formula & space group & system & theory & remark & result \\
\hline
amorphous oxide with a metal composition of In:Ga:Zn = 2:1:2 & - & Ga atom (bonded to 4 O at 1.80 to 1.86 Å), non-defective cell, melt-quench realization 6 & HSE06 on r2SCAN geometries & such values missed their lab check; a learned potential made the glass & NQCC C_Q for Ga-71 -16.7 MHz \\
transition state of the gas-phase reaction Ru(C2H5)Cp(CO)2 + Si(OH)(OSiH3)3 → Ru(C2H5)(OH)(CO)2 + Si(OSiH3)3(cyclo[CHCHCHCHCH]) & - & singlet path, step 2 of 2; second reactant: a molecular model of a lone silanol; surface modeled: silica & ωB97X-D3(BJ) & another of the model's groups binds in the highest saddle, which may lie too low & modulus of the imaginary frequency ω‡ 73 cm-1; Ru···O separation in the additional bonding contact between the reactants 2.32 Å; Mayer bond index of the additional Ru–O bond joining the two reactants 0.15; Hirshfeld charge of the first reactant fragment 0.23 e \\
formation of atomic Cu and GeH3Cl from CuCl and GeH3 by gas-phase abstraction & - & - & ωB97M-V//ωB97X-D3(BJ) & this method missed its lab check on activation energies & activation enthalpy ΔH‡ at 298 K for the doublet pathway from isolated reactants -28.3 kJ/mol \\
pristine (110) facet of Nb & - & ordered monolayer of the thiol C6H6S (R-SH → RS* + ½ H2, R = phenyl), 3.72 molecules per square nanometre, with 2 in the computational cell & r2SCAN+rVV10 on rev-vdW-DF2 geometries & not checked against measurements & work function of the bare surface 4.67 eV \\
uncharged 180° domain wall in an SnS-type monolayer of Sn2STe (Sn and S above, Sn and Te below) & - & wall seeded between two rows, two walls per 6 cells & DFT (LDA) & not checked against measurements; the wall may be at a saddle, and functionals differ widely & σDW (negative if stripe domains are more stable) 25.73 meV/Å; polar displacement ratio u_max/u0 (peak between walls over uniform layer) 0.95 \\
In0.5Ga0.5As(110) (clean surface) & - & O atom (bonded to Ru) of intact adsorbed RuO4, surface coverage 0.69 nm⁻² & r2SCAN ΔSCF on r2SCAN+rVV10 geometries & its lab check passed, but had no case like this; the alloy is an ordered stand-in; a bond of the surface opens; less sure, as electrons probably drifted into a level that the hole pulls down & O 1s BE (vs. E_vac of the adsorbate-free surface, one-point calibration to experiment) 536.00 eV \\
amorphous-phase Na2Si2O5 & - & one N2 molecule, at one cell's bottleneck, in a ring of 4 Na, 3 Si and 7 O atoms, centred 1.28 Å from the nearest atom of the undisturbed glass, closest contact N to Na 2.48 Å & rev-vdW-DF2 on r2SCAN+rVV10 geometries & not checked against measurements; a learned potential made the glass; bonds of the glass change; a lower path may be missing & permeation activation energy EP (maximum along the most favorable pathway through the glass, measured from the free gas) 1.63 eV; Ea for diffusion (highest transition state on the easiest route through the glass vs. the most stable site) 1.51 eV \\
Mg3CdTe4 & P-43m & N at the Te position, chemically ordered alloy & r2SCAN+rVV10 & - & Q_Bader(N), q = -1 -2.12 e \\
hexagonal GaN & - & complex formed by Fe at the Ga position and a N interstitial, charge +1, spin 5/2, about C1 symmetry, nucleus: Ga with 4 N at 1.90 to 2.01 Å, 3.47 Å from the atom with the most spin & DFT-HSE06 & a state with opposed spins is lower; not HSE06's ground state; the isotropic part lacks core polarization & ⁶⁹Ga principal hyperfine coupling constant (smallest in magnitude) 15.8 MHz; middle principal value of A(⁶⁹Ga) by magnitude 16.0 MHz; ⁶⁹Ga principal hyperfine coupling constant (largest in magnitude) 29.6 MHz \\
the gas-phase oxidative addition Rh(Me-amd)(CO)2 + HBr → RhH(Me-amd)Br(CO)2 & - & Me-amd: N,N'-dimethylacetamidinate & r2SCAN-D4//ωB97X-D3(BJ) & the same calculation in ωB97M-V missed its lab check on activation energies & H(TS) − H(separated reactants) at 298 K on the singlet (S = 0) surface 10.0 kJ/mol \\
interstitial H atom beneath the Mo(111) surface & - & 8 H* per cell, areal density 15.5 nm⁻², weakest-binding one moved to its minimum-energy site 2.15–4.3 Å under the surface, other H* staying adsorbed & RPBE on rescaled rev-vdW-DF2 geometries & the same calculation in rev-vdW-DF2 missed its lab check on pure metals & ΔE relative to on-surface H 0.80 eV \\
SiBr3N(CH3)2* dissociating to N(CH3)2* + SiBr3* on Mo/Si-terminated tetragonal MoSi2 (110) & - & - & RPBE//rev-vdW-DF2 & only an estimate, as no saddle converged & ETS − E(gas-phase reactant) 0.50 eV \\
tetragonal SrTiO3 & I4/mcm & W at the Ti position, charge +1, spin 1/2, about C1 symmetry, nucleus: Ti with 6 O at 1.88 to 2.02 Å, 3.92 Å from the atom with the most spin & PBEsol on HSE06 geometries & some of the distortion may be the host's own & integrated spin magnetization in the atom's Voronoi volume 0.086 electrons \\
TS2 structure for aqueous-phase Si–N scission of Si(CH3)2(NH2)-NHSiH3 (a molecular model of SiCN) by the H2F3⁻ anion & - & 3 further explicit waters, etchant at 1 mol/L, associative path; at this point: H transfer & B3LYP-D4/C-PCM & - & distance between the central Si and the leaving N 1.838 Å; modulus of the imaginary frequency ωi 954 cm-1 \\
amorphous Ga-Zn oxide (Ga:Zn = 5:1) & - & Zn atom (neighbours O at 1.99, 2.01, 2.04, 2.06 and 2.36 Å; nearest metal Ga at 2.97 Å; 3.09 Å from the defect) at interstitial H (charge +1; as a hydroxyl; nearest metals Ga at 2.4 Å, Ga at 2.4 Å, Ga at 2.5 Å, Ga at 2.9 Å and Zn at 3.1 Å) & HSE06 ΔSCF on r2SCAN geometries & not checked against measurements; a learned potential made the glass; without the cell's charged background, about 0.2 eV higher per unit of positive charge & EB(Zn 2p) − ⟨EB(Zn 2p, defect-free film)⟩ 0.23 eV \\
nitrogen dangling bond with three Ga neighbours plus an added F atom, near the interface of SiO2 grown on the polar faces of GaN & - & 1.1 Å from the SiO2/N-face GaN(000-1) interface (interface 2), on the GaN side & DFT-HSE06 & one site in one model; the passivant doesn't stay bonded at the defect; the defect moves or rebonds away from this site & net spin polarization N↑ − N↓ in charge state -1 1 μ_B; F–Si bond length, the shortest bond of the F atom, in charge state -1 1.778 Å; IAO charge of the F atom, charge state -1 -0.53 e; Hirshfeld spin on the main spin-bearing atom, N, q = -1 0.75 μ_B \\
(111) surface of germanium with every outermost atom terminated by a single hydrogen atom & - & etch step (*Ge)GeH2Cl + H2O(g) → *GeH + GeH2Cl(OH)(g) (H2O breaking the last Ge-Ge back bond), computational cell spanning 1.25 nm² in the surface plane & r2SCAN+rVV10 & - & ΔZPE‡ (relative to the adsorbed state) -0.01 eV; zero-point energy correction to the TS energy with respect to the isolated reactants 0.04 eV; ΔE_ZPE of adsorption into the pre-reaction state 0.05 eV; zero-point correction ΔE_ZPE to the energy of reaction from isolated reactants to isolated products -0.02 eV \\
low quartz (SiO2) & - & complex formed by Ge at the Si position and Sn at the Si position, charge -1, spin 1/2, about C1 symmetry, nucleus: O with 1 Si at 1.58 Å and 1 Sn at 1.98 Å, 1.98 Å from the atom with the most spin & PBEsol on HSE06 geometries & a lower, rearranged state exists & isotropic hyperfine parameter a for ¹⁷O -45.9 MHz; anisotropic ¹⁷O hyperfine coupling constant b (A∥ = a + 2b) -3.32 MHz; electric quadrupole interaction constant eQV_zz/h of O-17 -4.90 MHz; integrated spin magnetization in the atom's Voronoi volume 0.025 electrons \\
bare monoclinic HfO2(-111) & - & reaction MoF6 → MoF5* + F* (dissociative adsorption), 1.31 nm² cell & r2SCAN+rVV10 & - & ZPE(adsorbed state before reaction) − ZPE(separated reactants) 0.05 eV \\
orthorhombic (Pca2_1) HfO2(001) ferroelectric capacitor with Mo(110) electrodes at zero bias & - & 8 cation planes thick, bcc Mo strained to fit the film, abrupt single-domain model, polarization counted from cubic fluorite, with 1/2 O removed and 1/2 N added for each outermost cation at its top interface & PBEsol on r2SCAN+rVV10 geometries & not checked against measurements; such voltages were far off in lab checks, mostly with the wrong sign & built-in voltage Vbi (top minus bottom electron barrier, D = 0) -0.24 V \\
gaseous ICl3 & - & name: iodine trichloride & binary-encounter-Bethe (BEB) theory on Hartree-Fock orbitals with an ωB97M-V threshold & this method missed its lab check & maximum total ionisation cross section by electron impact 13.7 Å² \\
(010)-oriented β-Ga2O3 with a hydroxylated surface (terminal OH: 5.8 × 10¹⁴ cm⁻², bridging OH: 5.8 × 10¹⁴ cm⁻²) & - & F atom (bonded to Mo; F-Mo 1.86 Å) of intact adsorbed MoF6, surface coverage 0.73 nm⁻² & PBEsol ΔSCF on r2SCAN+rVV10 geometries & not checked against measurements; at best metastable, as a reacted form is lower; a bond of the surface opens; less sure, as electrons probably drifted into a level that the hole pulls down & F 1s binding energy shift relative to F bonded to Mo in gas-phase MoF6 -3.17 eV \\
gas-phase oxidative addition of CH4 to Ir(CH2CHCH2)(CO)3 to form IrH(CH2CHCH2)(CH3)(CO)3 & - & - & transition-state theory with Eckart tunneling on ωB97M-V//ωB97X-D3(BJ) & this method missed its lab check on rates; may be far slower at low pressure & log₁₀ reaction probability per collision (100 °C, high-pressure limit) -25.5; log₁₀ reaction probability per collision (200 °C, high-pressure limit) -20.8; log₁₀ reaction probability per collision (300 °C, high-pressure limit) -17.8; log₁₀ reaction probability per collision (400 °C, high-pressure limit) -15.6 \\
amorphous In-Zn oxide (In:Zn = 2:1) & - & In atom (with a share of the trapped electrons; neighbours O at 2.13, 2.18 and 2.23 Å; H at 2.41 Å; nearest metal Zn at 2.83 Å; 1.41 Å from the defect) at an O vacancy with one H 2.8 Å away (charge -1; as H on metal; the missing O was bonded to 3 In; the metals nearest to the vacant site are In at 1.4 Å, Zn at 2.0 Å, Zn at 2.4 Å, In at 2.5 Å and Zn at 3.2 Å) & HSE06 ΔSCF on r2SCAN geometries & not checked against measurements; a learned potential made the glass; the structure isn't a minimum in HSE06; it may ionize in a larger cell; metals trap two of the electrons, and in HSE06 such forms are almost never as stable as charge +1; without the cell's charged background, about 0.2 eV higher per unit of positive charge & EB(In 3d) − ⟨EB(In 3d, defect-free film)⟩ -0.08 eV \\